DFT results

- potassium hexachlorotungstate(V) (C2/c): r²SCAN+U+rVV10 hull distance 0.0 meV/atom, crystal density 3.31 g/cm³
- intermetallic Pt13Ag3 (Amm2): r²SCAN density of states at the Fermi level with spin-orbit coupling 1.16 per eV per atom